amorphous SiO2 with 4.1 OH per nm², reaction OH* + Si(nBu)(OH)3 → C4H11O3Si* + H2O (Si(nBu)(OH)3 = butyltrihydroxysilane), 1.45 nm² cell, gas at 10 Pa / transition-state theory on rev-vdW-DF2//r2SCAN+rVV10 (remark: this method missed its lab check on sticking probabilities; one patch of a glass that a learned potential made; the adsorbed and transition states count from slightly different forms of the surface; the reference surface relaxed to a lower form; the slab has a lower form; with estimated vibrations) / activation energy of the reaction from the adsorbed state, from the local Arrhenius slope at 250 °C 1.16 eV / log10(k/s⁻¹) from the adsorbed state at 250 °C 2.2
a-Si₃N₄ with 4.3 NH₂/nm² and 4.3 NH/nm², reaction N-H* + MoCl5 → N-MoCl4* + HCl at a full inhibitor layer of 2,2,6,6-tetramethyl-3,5-heptanedione (enol) (bound by Hthd + NH2* → C11H19O2* + NH3; 1.7 per nm²), less one molecule per cell,, 1.16 nm² periodic slab, gas held at 10 Pa / transition-state theory on optB88-vdW//r2SCAN+rVV10 (remark: not checked against measurements; an unconfirmed saddle; its edge-sharing tetrahedra may be unusually reactive; one patch of a glass that a learned potential made; the adsorbed precursor is ionized, so this holds only at about one per cell; the reference layer relaxed to a lower form; the slab has a lower form; with estimated vibrations) / activation energy of the reaction from the adsorbed state, from the local Arrhenius slope at 400 °C 0.14 eV / log10(k/s⁻¹) from the adsorbed state at 400 °C 9.5